Calculated properties

crystal	system	functional	remark	shortest W–F bond length [angstrom]	longest W–F bond length [angstrom]	min. W-N bond length (to surface) [angstrom]	maximum bond length r$_{max}$(W–N_surf) [angstrom]	height z (z = 0 at the top heavy atom of the adsorbate-free surface) [angstrom]
clean (0001) surface of β-Si$_{3}$N$_{4}$	W atom (in F3W; bonded to 3 F, and to 3 N of the surface) of the adsorbed product of the step WF5* → WF4* + F* (earlier: WF6 dissociates at its bond to F), surface coverage 0.67 nm⁻²	r²SCAN+rVV10	the surface is metastable, as it has a lower form; the product may have lower forms	1.87	2.47	1.93	2.00	0.6